Task: estimate the r²SCAN result for Mo4W2Ta2Ti (100) (C2/m, no. 12) (thickness t = 12.8 Å).
Answer: mean distance to the nearest neighbour 2.662 Å, distance between the film's outermost nuclei 11.72 Å and shortest distance between two atoms 2.508 Å

Q: What does PBEsol give for NbTa2O6 (P4_2/mnm, no. 136)?
A: The density of states within about 0.4 eV of the Fermi level is 0.305 states/eV per atom.

Task: estimate the GW (G₀W₀@r²SCAN) result for a neutral Y vacancy (site 2 of 3) in Y6RuI10 (P-1) (34-atom cell).
Answer: calculated gap between filled and empty levels 0.879 eV

Task: estimate the HISS result for a neutral C-on-S antisite in Hf8C3N3S2 (P-3m1, no. 164) (supercell size: 48 atoms).
Answer: density of states within about 0.4 eV of the Fermi level 0.211 states/eV per atom

Q: What does PBEsol give for an In atom occupying an Al lattice site in CNAS (Ca3Al3Si2NbO14) (1 of 6 replaced)?
A: The calculated widest gap near the Fermi level is 3.703 eV and the calculated gap between filled and empty levels is 3.703 eV.

Q: What does PET-OMat-S (machine-learned potential) give for Ir5NbTa4 (110) (P4/mmm, no. 123) (thickness t = 8.1 Å)?
A: The surface energy is 2.71 J/m2.

Task: estimate the r²SCAN+rVV10 result for a neutral Cs-on-K antisite in KCs3S2 (P-4m2, no. 115) (24-atom simulation cell, with respect to the elemental phases).
Answer: formation energy -0.15 eV

Task: estimate the r²SCAN result for a neutral missing In atom (site 1 of 2) in AlIn2BSb4 (P1, no. 1) (32-atom simulation cell, with respect to the elemental phases).
Answer: formation energy 1.53 eV

Task: estimate the rev-vdW-DF2 result for MoScB2 (010) (Amm2, no. 38) (thickness t = 6.5 Å) (remark: doubtful: it includes the strain energy of another functional's geometry).
Answer: surface energy 3.34 J/m2

Q: What does PET-MAD-S 1.6+D3(BJ) (machine-learned potential) give for a neutral missing Pd atom (site 1 of 5) in Sn3Pd12Pt (P4/mmm, no. 123) (32-atom simulation cell, with respect to the elemental phases)?
A: The formation energy is 1.81 eV.

Q: What does PBEsol give for FeRuLaSi2 (100) (I-4m2, no. 119) (thickness t = 4.1 Å)?
A: The surface energy is 2.02 J/m2.

Q: What does HSE06 give for Zn4Sc5La (110) (P4/mmm, no. 123) (thickness t = 7.0 Å) (remark: doubtful: it includes the strain energy of another functional's geometry)?
A: The surface energy is 1.25 J/m2.

Q: What does r²SCAN+D3(BJ) give for a Nb atom occupying a Cu lattice site (site 2 of 2) in kesterite ZnCu2GeTe4 (1 of 8 replaced) (remark: doubtful: the moment doesn't fit the electron count, so bands are partly filled on this k-mesh)?
A: The net spin moment of the cell is 0.963 μB and the largest spin moment on one atom is 0.932 μB.

Task: estimate the HSE12s result for AlSiP3 (Pnma, no. 62).
Answer: calculated band gap 0.81 eV

Q: What does PBEsol give for a B atom occupying a Te lattice site (site 2 of 2) in mitrofanovite Pt3Te4 (1 of 16 replaced)?
A: The density of states within about 0.4 eV of the Fermi level is 0.354 states/eV per atom.

Task: estimate the SevenNet-0 (machine-learned potential) result for CuTi6Se2 (P-62m, no. 189).
Answer: volume 16.0 Å³/atom

Q: What does PBEsol give for a neutral missing O atom (2-fold site) in AlNiScO4 (Imma, no. 74) (28-atom simulation cell, with respect to the elemental phases) (remark: not the ground state)?
A: The formation energy is 4.88 eV.

Q: What does r²SCAN give for CuAg3Ba4 (Pmm2, no. 25)?
A: The density of states within about 0.4 eV of the Fermi level is 0.734 states/eV per atom.

Q: What does PBEsol give for a Ti atom occupying a vanadium lattice site in Ru2VSi (P4/mmm, no. 123) (1 of 8 replaced) (remark: doubtful)?
A: The density of states within about 0.4 eV of the Fermi level is 0.879 states/eV per atom, the spin polarisation near the Fermi level is 6.19 %, the net spin moment of the cell is 0.861 μB and the largest spin moment on one atom is 0.610 μB.

Task: estimate the r²SCAN+rVV10 result for a neutral missing Ru atom (site 7 of 7) in Co2Ru7Mo (Cm, no. 8) (30-atom simulation cell, with respect to the elemental phases).
Answer: formation energy 2.45 eV

Q: What does r²SCAN+rVV10 give for As substituting for Ge (site 7 of 7) in Pt5Ni3Ge7Si (Pm) (1 in 21)?
A: The density of states within about 0.4 eV of the Fermi level is 0.305 states/eV per atom.

Q: What does r²SCAN give for Cu2SrAsSb (100) (P4/nmm, no. 129) (thickness t = 8.8 Å)?
A: The work function is 4.13 eV.

Task: estimate the vdW-DF-C09 result for a neutral Al-on-Ir antisite (site 3 of 3) in Sn3AlIr4La2 (P-4m2, no. 115) (supercell size: 30 atoms).
Answer: density of states within about 0.4 eV of the Fermi level 0.540 states/eV per atom

Q: What does r²SCAN give for CoTi3 (Cmcm, no. 63)?
A: The lattice constant a is 2.889 Å, the lattice constant b is 10.01 Å and the lattice constant c is 8.469 Å.

Q: What does HSE06 give for a neutral missing Ge atom in FeMn4Ge3 (P-31m, no. 162) (32-atom simulation cell, with respect to the elemental phases) (remark: doubtful: it includes the strain energy of another functional's geometry)?
A: The formation energy is 1.02 eV.

Task: estimate the HSE06 result for a neutral O vacancy (next to 3 Ga and 1 Zn) in MgZnGa4O8 (C2/m) (28-atom cell).
Answer: calculated widest gap near the Fermi level 2.144 eV and calculated gap between filled and empty levels 2.144 eV
In experiments on undoped Zn0.5Mg0.5Ga2O4 (alloy, spinel, Fd-3m), the optical gap is 4.75 eV (single crystal, optical absorption).

Q: What does r²SCAN give for a two-dimensional (2D) nanosheet of digallium triselenide (Ga2Se3) (C2/m, no. 12) (2L)?
A: The hole mass (harmonic mean over directions) is 0.383 m_e.

Q: What does SG4 give for Cd substituting for Al (3-fold site) in YAl3C3 (P63/mmc) (1 in 24)?
A: The calculated gap between filled and empty levels is 0.000 eV.

Task: estimate the PBEsol result for Ga3Co (100) (P4_2/mnm, no. 136) (thickness t = 15.5 Å).
Answer: work function 4.53 eV

Q: What does HSE12s give for SnInBr3 (10-10) (R-3, no. 148) (thickness t = 4.5 Å)?
A: The ionization potential is 6.23 eV.

Task: estimate the HISS+SOC result for the (100) surface of LaPtAuSi2 (P4/nmm) (8.6 Å film).
Answer: work function 4.27 eV

Q: What does PET-MAD-S 1.6 (machine-learned potential) give for Al4Pd5Mg (P4/mmm, no. 123)?
A: The lowest optical phonon at the zone centre (negative if imaginary) is 60.86 cm⁻¹.